First-principles data

When a single W adatom on Al(111) with 0.25 ML Ru substituted into the top layer is calculated with r2SCAN+rVV10 (remark: the adatom is metastable, as it's lower once it enters or rearranges the surface; the adatom is partly embedded, or the surface buckles under it; functionals disagree on its spin; the added element's arrangement is assumed), the distance to the nearest Ru atom (at its lowest site) is 2.36 Å, the height above the clean surface's outermost atom (at its lowest site) is 0.95 Å and the magnitude of its Hirshfeld spin moment (at its lowest site) is 1.25 μB.